Within HSE06 ΔSCF on r2SCAN+rVV10 geometries, a Cl atom (in Cl4Mo; bonded to Mo; accepting 2 H bonds from O; one of 2 alike) of the adsorbed product of the step O-H* + MoCl5 → O-MoCl4* + HCl on α-cristobalite SiO2(101) with 4.9 single silanols per nm² (coverage 0.61 per nm²) (remark: not checked against measurements; the product may have lower forms) is found to have a Cl 2p3/2 core-level shift with respect to H-bound Cl in gaseous HCl of -2.48 eV.

Within PBEsol ΔSCF on r2SCAN+rVV10 geometries, a Cl atom (in Cl3Mo; bonded to Mo, and to Ru of the surface; Cl-Mo 2.36 Å, Cl-surface Ru 2.57 Å) of the adsorbed product of the step MoCl4* → MoCl3* + Cl* (earlier: MoCl5 dissociates at its bond to Cl) on bare Ru(0001) surface (coverage 0.99 × 10¹⁴ cm⁻²) (remark: not checked against measurements; the product may have lower forms) is found to have a Cl 2p3/2 binding energy plus the adsorbate-free surface's work function minus the 2p3/2 binding energy of Cl bonded to H in gaseous HCl of -3.39 eV.

Within PBEsol ΔSCF on r2SCAN+rVV10 geometries, a Cl atom (in HCl, which has no bond to the surface; bonded to H; accepting an H bond from O, donating an H bond to O) of reacted PCl3 (split into Cl2P (on O) and HCl (with H from the slab, with no bond to the surface)) on hydroxylated α-Al2O3(0001) slab carrying 15.3 bridging OH groups per square nanometer of surface (coverage 0.73 × 10¹⁴ cm⁻²) (remark: not checked against measurements; other products may be lower) is found to have a Cl 2p3/2 core-level shift with respect to P-bound Cl in gaseous PCl3 of -3.46 eV.

A Cl atom (bonded to Hf of the surface) of reacted SiCl2 (split into ClSi (on Hf and O) and Cl (on Hf)) on hydroxylated (-111) surface of monoclinic HfO2 with 2.3 terminal and 2.3 bridging OH groups per nm² (coverage 0.76 × 10¹⁴ cm⁻²) was studied in HSE06 ΔSCF on r2SCAN+rVV10 geometries (remark: not checked against measurements; other products may be lower), where its Cl 2p3/2 core-level shift with respect to Si-bound Cl in gaseous SiCl2 equals -3.24 eV.